Simulation summary

## ordered GaSb0.25As0.75 (Cm, #8)
hybrid DFT (HSE06) results
ΔE_mix vs. P63mc GaAs and P63mc GaSb: 28.35 meV/atom